Compound; Space group; Case; Functional; Result
monoclinic Sc3Se2S2; C2/m; under uniaxial strain of +1% in the [010] direction; PET-OMat-S (machine-learned potential); "strain energy per atom 0.596 meV per atom; uniaxial stress (+ tensile, − compressive) 0.869 GPa"
tetragonal RhSn2; I4/mcm; (110) plane strained biaxially by +1%; r2SCAN meta-GGA; out-of-plane strain ε⊥ for the (110) orientation -0.781 %
orthorhombic CaZn; Cmcm; [100]–[010] shear strain: +3.6%; DFT-LDA; "density of states N(E) averaged over approximately EF ± 0.2 eV 0.827 states/eV per atom; strain energy per atom 1.787 meV per atom; shear component of the stress tensor 0.650 GPa"
trigonal Pt3SSe5; P31m; -; r2SCAN+D3(BJ); heat of formation -0.45 eV/atom
NaO2Cl; C2/c; -; HSE06 hybrid DFT; calculated band gap 4.35 eV
monoclinic C6H3Cl2NO2; P21/m; P = 4 GPa; AM05; calculated band gap 1.80 eV
NiAs-type magnesium telluride; -; +1% uniaxial deformation along [1-100], cell otherwise fixed; DFT (PBEsol); me* 0.28 mₑ
rhombohedral indium fluoride; R-3c; (0001) plane strained biaxially by +1.5%; DFT (PBEsol); "strain energy per atom -0.372 meV per atom; mean in-plane stress σ∥ (positive = tensile) 0.239 GPa"